Within r²SCAN, PdRh$_2$ (I4/mmm) is found to have a bulk resistivity at room temperature of 11.5 μΩ cm.